Simulation summary

Task: estimate the DFT-r2SCAN result for S substituting for O paired with interstitial O in β-gallium oxide (C2/m) (remark: S_O–O_i(+2) has rearranged away from the named sites).
Answer: (+2/0) charge transition level above the VBM 1.30 eV

Task: estimate the r2SCAN with HSE06 band edges result for Li on Zn's site in Ag2CdZn3Ga2S8 (P1) (site 1a at 0.49 0.83 0.76).
Answer: (0/-1) charge transition level above the VBM 0.13 eV and (0/-1) charge transition level below the CBM 2.53 eV

Task: estimate the DFT-HSE06 result for antisite Se on the Cd sublattice in Cd$_{2}$HgSe$_{3}$ (Cc) (Wyckoff position 4a (0.5, 0.08, 0.5)) (remark: further charges may be stable).
Answer: (+2/+1) charge transition level above the VBM 0.21 eV, (+2/+1) charge transition level below the CBM 0.73 eV, (+1/0) charge transition level above the VBM 0.44 eV and (+1/0) charge transition level below the CBM 0.49 eV

Task: estimate the DFT-HSE06 result for interstitial H in cubic BAs (F-43m).
Answer: (+1/0) charge transition level above the VBM 0.63 eV, (+1/0) charge transition level below the CBM 1.19 eV, (0/-1) charge transition level above the VBM 0.97 eV and (0/-1) charge transition level below the CBM 0.85 eV

Q: What does DFT-r2SCAN give for F substituting for O paired with a H interstitial in wurtzite beryllium oxide (P6$_{3}$mc) (remark: some electrons of F_O–H_i(-4) may be the host's own; F_O–H_i(-4) may not be converged)?
A: The (-2/-4) charge transition level above the VBM is 8.35 eV.

Task: estimate the DFT-HSE06 result for Ni substituting for Zn in ordered ZnTe$_{0.5}$Se$_{0.5}$ (Cm) (Wyckoff position 2a (0.24, 0, 0.75)).
Answer: (0/-1) charge transition level above the VBM 1.15 eV and (0/-1) charge transition level below the CBM 0.95 eV

Q: What does PBE0 give for La substituting for Zr paired with La substituting for Zr in monoclinic zirconia (P2$_{1}$/c) (remark: the host may rearrange around La_Zr–La_Zr(+2); the host may rearrange around La_Zr–La_Zr(0))?
A: The (+2/0) charge transition level above the VBM is 0.68 eV.

Task: estimate the DFT-r2SCAN result for the Hf vacancy paired with a H interstitial in o-hafnium oxide (Pca2$_{1}$) (remark: v_Hf–H_i(-5) may not be converged).
Answer: (-3/-5) charge transition level above the VBM 4.36 eV